DFT results

SiGe (P63/mmc, #194) by PET-OMat-S (machine-learned potential) (remark: doubtful: it relaxed to a cell whose proportions differ from the given one's by over 8%) -> energy difference ΔE with respect to the Pm phase 370.4 meV/atom
Na2O (Pn-3m, #224), on the lattice of Ag2O by GGA-PBEsol -> elastic stiffness c11 48.76 GPa, elastic stiffness c12 70.23 GPa, elastic stiffness c44 6.82 GPa
ZrGa3 (Pm-3m) by r²SCAN (remark: doubtful) -> lowest optical phonon frequency at Γ (imaginary shown as negative) 98.94 cm^-1
CoPdNiSi6 (Imm2, #44), +1.6% uniaxial strain along [010] by PBEsol+SOC -> DOS within ~0.2 eV of EF 0.179 states/eV per atom
HgZn3O4 (P3m1) by GGA-PBE -> average volume per atom 13.7 Å³/atom
Tm2CoNi2 (Cmce, #64) by GGA-PBE -> ΔHf -0.38 eV per atom
Hf5Nb2N7 (C2/m, #12) by GGA-PBE -> crystal density 12.09 g/cc, nearest-neighbor distance averaged over all atoms 2.223 Å, unit-cell parameter a 10.58 Å, lattice parameter b 3.181 Å, c 9.641 Å, lattice parameter β (conventional cell) 95.04 °
ScInAl2S6 (R3, #146) by WC (remark: doubtful: it includes the strain energy of another functional's geometry) -> ΔHf -1.17 eV per atom
HfZrSn2Se8, sheet, +2.4% uniaxial strain along a shortest lattice vector, other dimensions held by PET-OMat-S (machine-learned potential) -> energy relative to the unstrained structure 4.489 meV/atom, in-plane uniaxial stress (+ tensile, − compressive) 1.344 N/m
TaWMo2Se8, sheet by GGA-PBEsol -> computed band gap Eg 0.00 eV
cubic fluorite SnO2 by DFT-LDA -> ΔHf -1.85 eV per atom [experimental value: SnO2 (tetragonal, P42/mnm): formation enthalpy -577.6 kJ/mol (298.15 K)]
Pb2FeTaO6 (P4/mmm, #123) by PET-OMat-S (machine-learned potential) (remark: without LO-TO splitting) -> maximum zone-center phonon frequency (no LO-TO splitting) 703 cm^-1